crystal; symmetry; case; theory; remark; axial hyperfine parameter b of ⁹¹Zr (defined by A∥ = a + 2b) [MHz]
ordered Hf0.5Zr0.5O2; Pc; rhodium atom occupying a hafnium lattice site, polar orthorhombic phase, Hf and Zr in alternate (001) planes, charge +1, spin 1, about C1 symmetry, nucleus: Zr with 7 O at 2.03 to 2.33 Å, 3.4 Å from the atom with the most spin; DD-PBE0 on HSE06 geometries; "hardly checked against measurements for such a metal; the isotropic part lacks core polarization"; -0.69
monoclinic zirconium oxide; -; strontium-nitrogen pair (Sr_{Zr}–N_{O}), charge +2, spin 1/2, on the O site with 3 Zr at a mean 2.09 Å, about C1 symmetry, nucleus: Zr with 6 O at 2.07 to 2.20 Å and 1 N at 2.41 Å, 2.41 Å from the atom with the most spin; r²SCAN on HSE06 geometries; "the isotropic part lacks core polarization; in a test radical the isotropic part was over 25% off the all-electron value"; 0.78
zircon (ZrSiO4); -; hydrogen-vacancy pair (H_{i}–V_{O}), charge 0, spin 1/2, about Cs symmetry, nucleus: Zr with 7 O at 2.14 to 2.29 Å, with the most spin; DD-PBE0 on HSE06 geometries; "hardly checked against measurements for such a metal; this charge is never the stable one; the orbital term is left out, and may be large; the isotropic part lacks core polarization"; -16.3